r2SCAN+rVV10 predicts that the band of the antisymmetric Si-H stretch of SiH2 bonded to two Ge (one mode per cell) at the reacting site before the step SiH2* → SiH* + H* (bridging neighbouring atoms of two dimers in one row (Ge and Ge)) on 2×1 Si(001) surface (clean except at the reaction site) (2.4 nm² cell) has a harmonic frequency of 2184 cm-1, an anharmonic frequency (Morse estimate) of 2104 cm-1 and a vibrational wavenumber in the harmonic approximation with hydrogen exchanged for deuterium of 1580 cm-1.
PBEsol on HSE06 geometries predicts that carbon substituting for silicon neighboring hafnium substituting for silicon in β-Si3N4 (P63/m) (charge -1, spin 1/2, about Cs symmetry, nucleus: Hf with 5 N at 2.01 to 2.30 Å, part of the defect, 2.97 Å from the atom with the most spin) (remark: the isotropic part lacks core polarization) has a Hf-177 isotropic HFCC of 49.7 MHz and a ¹⁷⁷Hf anisotropic hyperfine parameter b (A∥ = a + 2b) of -1.07 MHz.
HISS gives lanthanum substituting for hafnium in ferroelectric orthorhombic HfO2 (net spin 2 μB at charge +1 and 1 μB at charge 0, in a metastable form at charge 0) (remark: the same atoms are lower as another defect; such values missed their lab check) a vertical PL energy, conduction band electron captured by the defect at q = +1 of 4.21 eV and a vertical photoionisation energy for hole release from charge state +1 of 2.76 eV.
r2SCAN+rVV10//rev-vdW-DF2 predicts that the reaction W(CO)6(g) + 3 H2O2(g) → W(s) + 6 CO2(g) + 3 H2(g) (remark: this method missed its lab check, putting depositions too far uphill) has a reaction energy without zero-point or thermal corrections of -10.28 eV, a Gibbs free energy change at 200 °C for gaseous reactants and products each at 1 bar of -13.36 eV, a Gibbs free energy change at 300 °C for gaseous reactants and products each at 1 bar of -13.88 eV and a Gibbs free energy change at 400 °C for gaseous reactants and products each at 1 bar of -14.41 eV.
DFT-r2SCAN predicts that titanium substituting for molybdenum neighboring a hydrogen interstitial defect in molybdenite (MoS2) (P63/mmc) (2H polytype, at the measured lattice, charge -1) (remark: such values missed their lab check, which had only other elements) has a S 2p binding energy shift relative to defect-free bulk in the initial-state approximation (single atom 0.8 Å from the defect centre) of 0.61 eV, a S 2p binding-energy shift from the defect-free crystal in the initial-state approximation (average of 2 atoms 2.5 Å from the defect center) of -0.94 eV, a S 2p binding energy shift relative to defect-free bulk in the initial-state approximation (single atom 3.0 Å from the defect centre) of -0.86 eV, a S 2p binding energy shift relative to defect-free bulk in the initial-state approximation (single atom 3.4 Å from the defect centre) of -0.10 eV, a Mo 3d binding-energy shift from the defect-free crystal in the initial-state approximation (average of 2 atoms 3.6 Å from the defect center) of -0.59 eV and a mean S 2p BE shift vs. defect-free bulk in the initial-state approximation (2 atoms 3.9 Å from the defect centre, lower-valued of 2 groups at this distance) of -0.96 eV.
rev-vdW-DF2 predicts that the elementary step CH3CH2I* → CH3CHI* + H* on the Ru(0001) surface precovered by 3.1 Me-amd nm⁻² (1.59 nm² cell, Me-amd: N,N'-dimethylacetamidinate) (remark: the barrier may be too high, as the path starts above the reactants' lowest state; further bonds break past the saddle) has a TS C···H distance (bond cleavage) of 1.45 Å, an abs(ν_imag) at the TS, rigid slab of 1007 cm-1, a net Bader charge of the adsorbate at the transition state of -0.23 e and a ZPVE correction to the forward barrier height of -0.12 eV.
r2SCAN+rVV10 gives an unsupported GaN(100) film (NaCl structure, Fm-3m, 8 cation layers) (2×2 cell, with 3 H2O taken up on each face per 36 Å² cell) (remark: not checked against measurements; it may have no barrier to the lower form; only metastable) a 0 K formation energy E_form relative to wurtzite bulk (P63mc) and H2O(g) of 711.5 meV per cation and a ΔE above the lowest-energy configuration found for the same film of 515 meV per cation.
DFT-PBEsol gives Nb_4 on bare Ge(100)-p(2×2) featuring buckled surface dimers, no passivation (lowest form found, unreacted with the surface) (remark: the same calculation in r2SCAN+rVV10 missed its lab check; an atom lies within the surface; rests on an intact structure that is metastable against reacting with the surface; the flat form isn't level) an E_2 + E_2 − E_N (adsorbed clusters, N the total number of atoms) of 2.18 eV.
DFT-r2SCAN gives the titanium oxide TiO2 (P42/mnm) (rutile-type structure, in shear on (010) along [001], other stresses relaxed) a volume strain ε_V under 1.4% applied shear strain of 0.0 %.
r2SCAN ΔSCF on r2SCAN+rVV10 geometries gives an In atom (in C2H6In; bonded to 2 C, and to 2 O of the surface) of the adsorbed product of the step O-H* + InMe3 → O-InMe2* + CH4 on amorphous Al2O3 with 7.2 OH per nm² (coverage 0.90 per nm²) (remark: not checked against measurements; one small patch, and a learned potential made the glass; the surface is metastable, as it has a lower form; the product may have lower forms) a ΔBE(In 3d5/2) vs. In bonded to 3 C in InMe3(g) of -0.28 eV, an initial-state In 3d5/2 CLS referenced to In bonded to 3 C in InMe3 vapor of 0.56 eV and a final-state effect on the In 3d5/2 core-level binding-energy shift relative to In bonded to 3 C in gas-phase In(CH3)3 of -0.84 eV.
DFT-r2SCAN gives tungsten substituting for hafnium neighboring a hydrogen interstitial defect in ordered Hf0.5Zr0.5O2 (Pc) (polar orthorhombic phase, Hf and Zr in alternate (001) planes, charge -1, C1 symmetry, local vibrational mode: the 3rd highest of 3) a harmonic vibrational frequency of 942 cm-1.
HISS gives an O vacancy near the interface of Al2SiO5 on GaN(0001) (0.8 Å into the amorphous Al2SiO5 from interface 1, the Ga face, (0001), of GaN against Al2SiO5, at a site bonded to 2 Al + 1 Ga) (remark: one site in one model; shallow levels aren't counted; a lower structure may be missing) an equilibrium trap charge state with the Fermi level at E_v of GaN of 2 e and a lowest-energy charge state with the Fermi level at the GaN CBM of 0.00 e.